First-principles data

Compound	Case	Functional	Remark	I_IR per cell (E ⊥ surface) [km/mol]
hydroxylated α-cristobalite SiO2(101) (single silanols, 4.9 OH/nm²)	band of the Si-O stretch of OH bonded to Si (mixed with the motion of the slab's own bonds; the 2nd highest in wavenumber of 3 such; one mode per cell) at the reacting site after the step O-H* + Si(nPr)(OMe)3 → O-Si(nPr)(OMe)2* + MeOH, computational cell 1.6 nm² in area	GGA-PBEsol	not checked against measurements; the product may have lower forms	160